Simulation summary

## ordered In0.5Ga0.5Se0.5Te0.5 (space group P-6m2, no. 187), As on the Te site (AsTe), 1-in-8 replacement
PBE+D3 results
remark: doubtful: the moment doesn't fit the electron count, so bands are partly filled on this k-mesh
total spin magnetic moment of the cell: 0.555 μ_B
maximum local spin moment: 0.085 μ_B